Calculations on Pb3CSe (P3m1) with rev-vdW-DF2 yield a volume per atom of 25 Å3/atom.
With PBE, we obtain for CrB-type ZrSi (remark: doubtful: it includes the strain energy of another functional's geometry) an E_f of -0.9 eV per atom. In experiments on ZrSi (FeB type, Pnma), the formation enthalpy is -37 kcal/mol (298 K).
Calculations on substitutional F on the O site in rutile RhO2 (25% F) with PBEsol (remark: doubtful: the average over energy may be far from the value at the Fermi level itself, and can even change the other way) yield a density of electronic states g(E) within roughly 0.4 eV on either side of the Fermi level of 0.566 states/eV per atom.
With PBEsol, we obtain for the (010) face of WMn (Cmmm) (12.8 Å film) a WF of 4.9 eV.
With HSE03, we obtain for the (0001) surface of hexagonal Na3P (P63/mmc) (13.3 Å film) an ionization potential of 2.9 eV.
With r2SCAN, we obtain for Na2BiSbO4 (C2) a harmonic mean of the directional hole effective masses of 1.046 mₑ.
With vdW-DF-cx, we obtain for the (11-20) face of CdS (P63/mmc) (15.3 Å film) an ionization potential of 6.1 eV. In experiments on CdS (P63mc), the ionisation energy is 7.21 eV.
Calculations on the (0001) surface of alpha-Ti (P63/mmc) (4.6 Å film) with CHGNet 0.3.0 (machine-learned potential) yield a surface energy γ of 0.7 J m⁻². Experimentally, Ti (P63/mmc) has a mean surface energy of 1.7 J/m².
With LDA (VWN), we obtain for substitutional Ta on the W site in TiWCN (P3m1) (25% Ta) a density of electronic states g(E) within roughly 0.4 eV on either side of the Fermi level of 0.553 states/eV per atom, a M_tot per cell of 0.005 Bohr magnetons and a largest on-site spin moment of 0.001 Bohr magnetons.
With r2SCAN, we obtain for ZnCd5S2Se4 (R3) a calculated density of 5.243 g/cm^3, a mean distance to the closest neighbouring atom of 2.507 angstrom, a length of lattice vector a of 7.327 angstrom, a c-axis lattice parameter of 20.59 angstrom, an average distance from Cd to its 4 nearest neighbors of 2.619 angstrom and an average distance from Zn to its 4 nearest neighbors of 2.437 angstrom.
With PBE+D3(BJ), we obtain for a neutral Se vacancy (site 2 of 2) in Bi3Te2Se (P3m1) (36-atom cell) a mean radial shift ⟨Δr⟩ of the defect's first neighbours (negative if inward) of -0.196 angstrom and a largest displacement of a host atom of 0.197 angstrom.
Calculations on substitutional Cd on the In site in zinc blende InSb (1 in 16) with PBE yield a substitution energy E_sub of 0.4 eV.